Gd replacing a host Hf atom at the head-to-tail 90° domain wall lying in the (011) plane of orthorhombic HfO<sub>2</sub> (Pca2_1, No. 29) (a twin that exchanges b and c, by the operation (a,c,b), charge -1, defect at (0, 0, 0) of the non-polar parent's cell, one defect per 74 Å² of wall) was studied in LDA on r²SCAN+rVV10 geometries (remark: not checked against measurements; the periodic cell distorts the wall's potential step; uncorrected for its images' field, which can attract the wall), where its magnitude of the defect energy difference between the two domains equals 0.001 eV.

the gas-phase dissociative ionization e⁻ + C2H3F → CH2=CF⁺ + H + 2 e⁻ (parent molecule: fluoroethylene) was studied in r²SCAN-D4//ωB97X-D3(BJ), where its minimum energy thermochemically required for the reaction at 0 K equals 13.41 eV.

Within rev-vdW-DF2, the surface step NH* + O* → OH* + N* over Si-terminated TaSi<sub>2</sub>(10-12) is found to have a transition-state N–H bond length for the bond being broken of 1.40 Å, a transition-state H–O distance for the bond being formed of 1.17 Å, a modulus of the imaginary harmonic frequency of the transition structure on a rigid slab of 1214 cm-1, a q<sub>Bader</sub>(ads) at the TS of -2.59 e and a ZPE correction to E<sub>a</sub>,fwd of -0.13 eV.

Within r²SCAN+rVV10, polar orthorhombic (Pca21) ZrO2 with Ga on 3.12% of the cation sites and Nb on 3.12% of the cation sites (stress-free, one quasi-random Zr30GaNbO64 cell, uniform polarization reversal through the tetragonal structure) (remark: not checked against measurements) is found to have a polarization switching barrier of 27.3 meV per formula unit, an energy of the polarization-reversed state with respect to the starting state, for a fixed dopant arrangement of 0.0 meV per formula unit and a spontaneous polarization P<sub>s</sub> (half the switched charge along c) of 51.2 μC/cm².

the electron-attachment-induced fragmentation of vapor-phase GeF<sub>3</sub>Br into GeF<sub>3</sub>⁻ and neutral Br was studied in CCSD(T)//ωB97X-D3(BJ) (remark: not checked against measurements), where its minimum energy thermochemically required for the reaction at 0 K equals -0.31 eV.

A C atom (in C2H6Al; bonded to 3 H and Al; one of 2 alike) of reacted AlMe3 (split into C2H6Al (on O) and CH3 (on Si)) on dehydrated amorphous SiO<sub>2</sub> with strained, exposed Si sites and 1.4 free OH/nm² (coverage 0.69 per nm²) was studied in r²SCAN+rVV10 (remark: one small patch, and a learned potential made the glass; the surface is metastable, as it has a lower form; other products may be lower), where its shortest C-H bond distance equals 1.09 Å, its length of the longest carbon–hydrogen bond equals 1.10 Å, its length of the C–Al bond equals 1.95 Å and its vertical distance above the highest heavy atom of the adsorbate-free surface equals 1.2 Å.

A Ga atom (neighbours O at 1.89, 1.90 and 1.90 Å; H at 1.88 Å; nearest metal Zn at 3.00 Å; 1.66 Å from the defect) with the most spin in its sphere at an O vacancy holding one H (charge 0; as H on metal; the missing O was bonded to 2 Ga and 1 Zn; nearest metals Ga at 1.7 Å, Ga at 2.0 Å, Zn at 2.2 Å, Ga at 3.3 Å and Ga at 3.3 Å) in amorphous In-Ga-Zn oxide (In:Ga:Zn = 1:4:1) was studied in LAK on r²SCAN geometries (remark: a learned potential made the glass; it may ionize in a larger cell; this form is never the stable one in HSE06), where its s-channel spin population in the atom's projector augmented-wave sphere equals 0.129 electrons, its α minus β p-electron population in the atom's PAW sphere equals 0.073 electrons and its local d spin magnetization in the PAW sphere equals 0.003 electrons.

the formation of CH<sub>3</sub>COOH and SiH<sub>2</sub>(OH)(OPH<sub>2</sub>) from CH<sub>3</sub>C(O)OOH and SiH<sub>2</sub>(OH)(PH<sub>2</sub>) in aqueous solution (undissociated molecules at 1 mol/L in pure water, no explicit solvent) was studied in ωB97M-V/C-PCM//B3LYP-D4 (remark: checked against only a few measurements), where its Gibbs free energy of reaction at 25 °C equals -403.8 kJ mol⁻¹.

amorphous Ta<sub>2</sub>O<sub>5</sub> with one added Mo atom (charge +4, Fermi level at mid-gap, mean over cells' lowest sites) was studied in r2SCAN (remark: not checked against measurements; a learned potential made the glass), where its E<sub>sol</sub> (ref. bulk Mo) equals -1.68 eV and its solution energy with a gas-phase Mo atom as reference equals -7.30 eV.

Within harmonic transition-state theory on RPBE//rev-vdW-DF2, the bond scission of adsorbed CHCHCHCH that gives CHCHCHC* and H* on molybdenum (110) is found to have a log10 k<sub>fwd</sub> (s⁻¹) at 200 °C of 8.5, a log10 k<sub>fwd</sub> (s⁻¹) at 300 °C of 9.4, a log10 k<sub>fwd</sub> (s⁻¹) at 400 °C of 10.0 and a lg(k<sub>rev</sub>/s⁻¹) at 300 °C, site-normalised, unit coverages of 5.6.

A Zn atom (bonded to 5 O; to 4 O without the defect; 2.95 Å from the defect) at an O vacancy holding one H (charge +1; as H on metal; the missing O was bonded to 2 In and 2 Zn; nearest metals Zn at 2.0 Å, In at 2.3 Å, Zn at 2.4 Å, In at 2.5 Å and Zn at 2.9 Å) in a-InGaZnO (In:Ga:Zn = 5:1:6) was studied in r2SCAN (remark: not checked against measurements; a learned potential made the glass; without the cell's charged background, about 0.2 eV higher per unit of positive charge; with the core hole its sign may differ), where its initial-state Zn 1s core-level binding energy shift relative to the Zn average in the defect-free film equals -0.10 eV and its initial-state Zn 1s core-level shift (CLS) from the same atom's binding energy in the pristine structure equals -0.09 eV.

H<sub>2</sub>O on bare WC(0001) (W termination) (coverage 1.14 per nm², intact) was studied in RPBE (remark: the same calculation in r2SCAN+rVV10 missed its lab check), where its adsorption energy, negative when adsorption is favourable equals -0.36 eV.